Task: estimate the r2SCAN+rVV10 result for Ca4As3 [I-43d].
Answer: second-order elastic constant C$_{11}$ 101 GPa, second-order elastic constant C$_{12}$ 25.3 GPa and second-order elastic constant C$_{44}$ 21.3 GPa

Task: estimate the r2SCAN+rVV10 result for C$_6$H$_{11}$ClNO$_2$Rh [P$\bar{1}$, No. 2].
Answer: second-order elastic constant C$_{11}$ 20.2 GPa, second-order elastic constant C$_{12}$ 7.5 GPa, second-order elastic constant C$_{13}$ 4.4 GPa, second-order elastic constant C$_{22}$ 14.4 GPa, second-order elastic constant C$_{23}$ 6.3 GPa and second-order elastic constant C$_{33}$ 22.7 GPa

Task: estimate the r2SCAN result for LiTaO$_3$ (lithium tantalate) [C2/m, No. 12].
Answer: avg. Bader charge (Li) 0.91 e, avg. Bader charge (Ta) 3.00 e and avg. Bader charge (O) -1.30 e

Q: What does r2SCAN give for Y2Zn5Ga [Cmcm]?
A: The N(E$_F$) is 0.45 per eV per atom.

Q: What does r2SCAN give for the lead hafnium titanium oxide Pb$_2$HfTiO$_6$ [I4mm, No. 107]?
A: The m$_e$* is 1.10 m_0.

Q: What does HSE06 give for the scandium gold silicide ScAuSi [P2$_1$/m, No. 11]?
A: The calculated E$_{gap}$ with SO coupling is 0.00 eV.

Task: estimate the r2SCAN result for intermetallic CaCo$_2$Ga$_9$ [P6/mmm, No. 191].
Answer: CIE L* 82, a* coordinate in CIELAB color space -1, yellowness (b*) 2 and metric chroma C*$_{ab}$ 2

Q: What does r2SCAN give for intermetallic NiPd$_2$Zn$_3$ [P$\bar{3}$m1, No. 164]?
A: The free-carrier plasma frequency is 6.24 eV, the √⟨v_F²⟩ is 6.42 ×10⁵ m/s, the resistivity–mean free path product (ρλ) is 8.96 ×10⁻¹⁶ Ω m², the minimum plasma energy ħω_p is 6.23 eV, the Drude plasma energy (maximum over directions) is 6.25 eV and the ρ$_{0λ}$ along the best axis is 8.71 ×10⁻¹⁶ Ω m².